Computed values

At the PET-MAD-S 1.6 (machine-learned potential) level, Sr2HgAs2 [Cmc21, no. 36] shows a VRH shear modulus G of 23.06 GPa, an E_VRH of 58.05 GPa, a maximum zone-centre phonon frequency ω_max of the modelled cell of 169.9 cm-1, a ν (Hill average) of 0.259, an aggregate compressional wave velocity V_P of 3.422 km s⁻¹ and a polycrystalline transverse sound velocity of 1.953 km s⁻¹. At the PET-OMat-S (machine-learned potential) level, Ir4Ga3Al [P4/mmm] shows a VRH shear modulus G of 59.31 GPa, an E_VRH of 162.9 GPa, an elastic modulus C11 of 266.2 GPa, an elastic modulus C12 of 185.7 GPa, an elastic modulus C13 of 193.8 GPa and an elastic modulus C33 of 254.2 GPa.